Computed values

crystal  case  theory  remark  result
W_2 cluster on Si(111):H with each top-layer Si atom bonded to one H  lowest-energy configuration found, surface reaction allowed  rev-vdW-DF2  the same calculation in r2SCAN+rVV10 missed its lab check; it reacts with the surface, and a lower structure may well be missing  binding energy per atom against isolated adatoms (positive if bound) 0.14 eV; energy per atom relative to the bulk metal 3.31 eV; binding energy per atom against free atoms (positive if bound) 5.42 eV
Pt5 cluster adsorbed on clean TiN(100)  most favorable adsorption geometry found, cluster unreacted with the surface  DFT-PBEsol  the same calculation in r2SCAN+rVV10 missed its lab check; a larger cell may hold a lower, longer shape  binding energy per atom against isolated adatoms (positive if bound) 0.92 eV; energy to detach one atom as an isolated adatom 0.76 eV; energy per atom relative to the bulk metal 1.17 eV; energy to split into adsorbed clusters of 3 and 2 atoms 1.32 eV
a 6-atom Ni cluster on a free monolayer of MoS2, with one top S in 16 missing  lowest form found, unreacted with the surface  rev-vdW-DF2  the same calculation in r2SCAN+rVV10 missed its lab check; each separated part has a vacancy of its own  binding energy per atom against isolated adatoms (positive if bound) -0.59 eV; energy to split into adsorbed clusters of 4 and 2 atoms -0.14 eV; energy to split into adsorbed clusters of 3 and 3 atoms -1.05 eV